Computed values

According to r²SCAN, Mg3S2Se4Zn3 [#8] (-1% uniaxial strain along [010]) has a frequency of the lowest Γ-point optical mode (negative values denote imaginary frequencies) of 53.31 cm⁻¹.
At the MACE-MPA-0 (machine-learned potential) level, GaHf3Rh6Zn2 [#71] shows a frequency of the lowest Γ-point optical mode (negative values denote imaginary frequencies) of 76.15 cm⁻¹.
At the HSE06 level, Na2AgCl3 [Immm] (-1% biaxial strain in the (001) plane) shows a frequency of the lowest Γ-point optical mode (negative values denote imaginary frequencies) of 56.52 cm⁻¹.
At the PET-MAD-S 1.6 (machine-learned potential) level, BaF2Mg [#166] shows a frequency of the lowest Γ-point optical mode (negative values denote imaginary frequencies) of 123.6 cm⁻¹.